Calculated properties

[HSE06 on r²SCAN+rVV10 geometries] Pbcn-phase HfO2 with Ce substituting 6.25% of the cations, 0% biaxial strain relative to the polar phase's (001) plane, lowest-energy orientation for this phase, one Hf30Ce2O64 SQS cell (remark: not checked against measurements): calculated band gap (counting any defect levels) = 4.1 eV
[rev-vdW-DF2] substitutional Ti at a top-layer Al site of the Al-terminated Al3Ta(110) surface: height of Ti above the clean surface's top atoms = 0.19 Å, displacement of Ti from the lattice site = 0.19 Å, distance from Ti to the nearest Al = 2.73 Å, distance from Ti to the nearest Ta = 2.88 Å, Bader charge of Ti = 0.73 e, largest displacement of a host atom = 0.08 Å
[HSE06 on r²SCAN+rVV10 geometries] polar orthorhombic (Pca21) HfO2 with Al on 6.25% of the cation sites and compensating vacancies on 1.56% of the O sites, (001) film, -1% biaxial strain, Hf30Al2O63 SQS cell, homogeneous polarization switching via Pbcm with O crossing the cation planes: calculated band gap (at the transition state) = 5.1 eV
[HSE06] HfO4Zr (Pc), hydrogen in an interstitial position, polar orthorhombic phase, Hf and Zr in alternate (001) planes, charge 0, spin 1/2, about C1 symmetry, nucleus: Zr with 7 O at 2.10 to 2.29 Å and 1 H at 2.56 Å, with the most spin (remark: hardly checked against measurements for such a metal; this charge is never the stable one; much of the isotropic part may be the PAW potential's error; the isotropic part is numerically unsure by about 3 MHz; the orbital term is left out, and may be large; the isotropic part lacks core polarization): principal ⁹¹Zr hyperfine value (smallest in size) = 12.1 MHz, principal ⁹¹Zr hyperfine value (middle in size) = 62.2 MHz, principal ⁹¹Zr hyperfine value (largest in size) = 65.6 MHz
[scalar-relativistic MP2] neutral Ne atom interacting with a neutral Cl atom in vacuum, spin-polarized (unrestricted), lowest state found (remark: unlike r2SCAN's): net number of unpaired spins (0.2 Å apart) = 1, net number of unpaired spins (0.4 Å apart) = 3
[ωB97M-V//ωB97X-D3(BJ)] the gas-phase dissociative electron attachment e⁻ + Si(OMe)3(OEt) → Si(OMe)2(OEt)⁻ + OCH3 (remark: not checked against measurements): thermochemical threshold energy at 0 K = 3.81 eV
[rev-vdW-DF2] SiBr3Cl adsorbed on Si-terminated Mo3Si(110): zero-point energy change on adsorption = 0.01 eV, net Bader charge on the adsorbate = -0.03 e, work function change on adsorption (one adsorbate per 1.35 nm²) = -0.43 eV, highest harmonic wavenumber of the adsorbate = 553 cm-1
[HSE06-D3//r²SCAN+rVV10] NH-adsorbed α-quartz SiO2 (0001) surface, 9.7 geminal silanol groups/nm², coverage 0.70 per nm², reacted: NOH2 (with OH from the surface, on Si) (remark: the same calculation in r2SCAN+rVV10 missed its lab check; other products may be lower): reactive adsorption energy from the gas (negative if exothermic) = -1.40 eV
[ωB97M-V//PBE0-D3(BJ)] the gas-phase reaction Mo(N(CH3)2)4 → MoH(N(CH3)2)3 + CH3NCH2 (remark: this method missed its lab check on main-group barriers; the saddle lies below the separated products; unsure, as CCSD(T) disagrees; the products need a change of spin): activation enthalpy at 298 K (one step) = 133.2 kJ/mol
[r²SCAN with HSE06 band edges] β-MoSi2 (P6_222), bismuth-for-silicon substitution, best-case growth conditions for incorporation, μ_Bi = 0 eV and μ_Si = -0.49 eV with the elemental standard states as zero (remark: an unsure finite-size correction; not checked against measurements): formation energy with Fermi level at valence band top (charge +1) = 4.06 eV, formation energy with Fermi level in mid gap = 4.33 eV
[r²SCAN+rVV10] Ba-doped, O-deficient tetragonal HfO2 (P42/nmc) with Ba on 3.12% of cation sites and compensating vacancies on 1.56% of O sites, -1% biaxial strain relative to the polar phase's (001) plane, lowest-energy orientation for this phase, one Hf31BaO63 SQS cell (remark: the tetragonal cell is distorted, and is tetragonal only on average): mean Born effective charge of Ba = 2.80 e, mean Born effective charge of Hf = 5.23 e, mean Born effective charge of O = -2.62 e
[HSE06 on r²SCAN+rVV10 geometries] freestanding HfO2 membrane with (011) faces and 8 cation layers, derived from the polar oIII polymorph (Pca2_1), polar axis c, with 1 × (O²⁻ added on the positive face and O²⁻ taken off on the negative face) per 37 Å² cell (remark: not checked against measurements; it may have no barrier to the lower form; only metastable; the k-mesh can miss a band edge): ionisation energy (polarization's positive face) = 7.64 eV, ionisation energy (polarization's negative face) = 5.82 eV, electron affinity (polarization's positive face) = 3.29 eV, electron affinity (polarization's negative face) = 1.47 eV, calculated band gap (counting any surface states) = 4.3 eV